Calculated properties

- rhombohedral Fe2Co2Ge (iron cobalt germanide) in R-3m, #166, (11-20) facet: DFT-r2SCAN WF 4.72 eV
- triclinic Bi17W3O34 (bismuth tungsten oxide) in P1, #1: r2SCAN+U, with HSE06's ε∞ highest phonon frequency at Γ with the non-analytical term correction 888 cm⁻¹, maximum refractive index n over all polarization directions 2.32
- monoclinic Y3Te2Se2 in C2/m, #12, (31-1) facet: r2SCAN+rVV10 WF 3.54 eV
- triclinic Na2Mn3O7 (sodium manganese oxide) in P-1, #2: DFT-r2SCAN calculated bandgap energy 2.02 eV